rev-vdW-DF2 run on single Ga adatom on a free-standing pristine 1H-TaS₂ monolayer, at the transition state for passing through finished: d⊥ from the sheet mid-plane = 0.79 Å, net Bader charge of Ga = 0.72 e, Hirshfeld atomic spin moment, Ga = 0.00 Bohr magnetons, total magnetic moment = 0 Bohr magnetons, nearest-neighbour Ga–S distance = 2.18 Å, nearest-neighbour Ga–Ta distance = 2.55 Å
r2SCAN run on ZnGaInO₄ (P2/m, no. 10), indium–oxygen divacancy (V(In)–V(O)), with its cations ordered, on the In site with 6 O neighbours at a mean 2.19 Å and the O site with 3 In + 1 Zn neighbours at a mean 2.12 Å, net spin 1 μB at charge +2 and 2 μB at charge +1, in a metastable form at charge +1 (remark: one charge is never the lowest (negative U); a lower electronic state was found; one charge would lose its carrier to a band) finished: ΔQ in the one-dimensional configuration coordinate diagram (+2/+1) = 4.55 amu^½ Å, peak atomic displacement for the +2/+1 charge-state pair = 0.38 Å
HSE06 run on amorphous InGaZn₄O₇ with an amorphous HfO₂ overlayer, added N atom (bonded to 1 N at 1.51 Å, 2 Zn at 1.97 to 1.98 Å and 1 Hf at 2.16 Å; 1.1 Å into the amorphous InGaZn4O7 from the interface) at an O vacancy with 2 N in place of 2 O beside it (charge +2; 0.8 Å into the amorphous InGaZn4O7 from the interface) in a stack (remark: one small model of the interface; includes a wider rearrangement of the stack; atoms move off their sites) finished: net charge on N from ground-state IAO population analysis = -1.02 e
HSE06 run on Pt on Mo's site in free-standing monolayer 2H-MoS2 (remark: such values missed their lab check) finished: acceptor ionization energy (0/1−) = 1.62 eV, E_CBM - E(0/1−) = 0.60 eV, (0/-1) charge transition level relative to the vacuum level = -4.75 eV, E(1−/2−) - E_VBM = 2.57 eV, E_CBM - E(1−/2−) = -0.35 eV, (-1/-2) charge transition level relative to the vacuum level = -3.81 eV
ωB97X-D3(BJ) run on gaseous SiH3(StBu)⁻, doublet, anion of: (tert-butanethiolato)silane (remark: the ion is at best metastable) finished: min. Si-H distance (centre to ligand) = 1.508 Å, maximum centre-to-ligand Si–H distance = 1.574 Å, Si–S interatomic distance = 2.453 Å, smallest ∠(H–Si–H) = 98 °, max. bond angle H-Si-H = 105 °, min ∠H-Si-S = 88 °
PBE0-D3(BJ)//ωB97X-D3(BJ) run on gas-phase dissociative electron attachment e⁻ + SiCl2(NEt2) → SiCl(NEt2)⁻ + Cl (remark: not checked against measurements) finished: Eth (thermochemical, 0 K) = 2.53 eV
ωB97M-V//ωB97X-D3(BJ) run on gaseous W(CO)(PH3)⁺, sextet, cation of: carbonyl(phosphine)tungsten finished: electronic energy of the quartet relative to the sextet = 0.22 eV
LAK + defect scattering theory run on YSi (Cmcm, no. 63), off-center substitutional Cl at the Y site (remark: not checked against measurements) finished: direction-averaged residual resistivity per atomic percent in the dilute limit = 67.8 μΩ cm per at.%
PW6B95-D3(BJ)//ωB97X-D3(BJ) run on gas-phase conversion of NbCl₅ to NbCl₄I via protonolysis by HI with release of HCl (remark: the same calculation in ωB97M-V missed its lab check on activation energies) finished: ΔH‡ (298 K, singlet path, vs. separated reactants) = 20.8 kJ/mol
r2SCAN+rVV10 run on α-cristobalite SiO2(101) with 4.9 single silanols per nm², band of the torsion of OH bonded to Si (2 modes per cell) at the reacting site before the step Hf-O-H* + HfCl4 → Hf-O-HfCl3* + HCl (earlier: HfCl4 binds at O-H and loses Cl as HCl, then H2O replaces the grafted group's Cl with OH, releasing HCl (three times)), 1.6 nm² cell finished: contribution of the assigned motion to the band = 53 %
r2SCAN on HSE06 geometries run on m-HfO₂, native Hf interstitial, charge +1, spin 1/2, about C1 symmetry, nucleus: O with 4 Hf at 2.11 to 2.23 Å, 2.14 Å from the atom with the most spin finished: ¹⁷O CQ = 1.21 MHz, spin density integrated over the atom's Voronoi cell = 0.052 electrons
rev-vdW-DF2//r2SCAN+rVV10 run on amorphous MoO3 with 4.1 OH per nm² (a model of molybdenum's native oxide), reaction O-H* + MoO2(acac)2 → O-MoO2(acac)* + Hacac (MoO2(acac)2 = bis(acetylacetonato)dioxomolybdenum), 1.46 nm² cell (remark: not checked against measurements; a structure isn't fully relaxed; one patch of a glass that a learned potential made) finished: reaction energy between isolated reactants and isolated products = -0.52 eV, desorption energy E_des of the gas-phase product = 0.48 eV
rev-vdW-DF2 run on reaction Ti(N(CH3)2)4(g) + 3/2 [Al(N(CH3)2)3]2(g) → Al3Ti(s) + 13 CH3NCH2(g) + 13/2 H2(g) (remark: this method missed its lab check, putting depositions too far uphill) finished: electronic energy change of the reaction, ΔE = 20.90 eV, thermodynamic driving force as ΔG of reaction at 200 °C, each gas at 1 bar = 6.21 eV, thermodynamic driving force as ΔG of reaction at 300 °C, each gas at 1 bar = 3.65 eV, thermodynamic driving force as ΔG of reaction at 400 °C, each gas at 1 bar = 1.07 eV
r2SCAN+rVV10 run on BuNH2 adsorbed on bare Co(0001), coverage 1.19 per nm², intact finished: adsorption-induced deformation energy of the surface = 0.14 eV, distortion energy of the adsorbate, E_dist,ads = 0.06 eV, E_int between the deformed adsorbate and surface = -1.64 eV, Ec^nl contribution to E_ads = -0.49 eV
PBE0-D3(BJ)/SMD//B3LYP-D4 run on HF-assisted oxidation by H₂O₂ in water of the Ge-Si bond in a GeH₂(SiH₃)-SiH₃ cluster representing SiGe, 3 further explicit waters, etchant at 1 mol/L, its parts already together, one-step oxidation (remark: this method missed its lab check; the change with temperature is unreliable; ωB97M-V's barriers for Ge and SiGe are far above those from measured etch rates) finished: log10 of the reaction rate per bond in 1/s from the Eyring equation at 80 °C with the preassociated etchant complex at 1 M = -4.8
r2SCAN on r2SCAN+rVV10 geometries run on bare MgO(100) surface, C atom (bonded to O and W, and to O of the surface) of intact adsorbed W(CO)6, coverage 0.71 per nm² finished: C Bader charge (ground state) = 1.07 e